crystal; symmetry; case; method; theoretical bandgap energy [eV]
trigonal InGa3Se3S; No. 156; +1.6% equibiaxial strain in (0001), other strain components zero; r2SCAN+rVV10; 0.85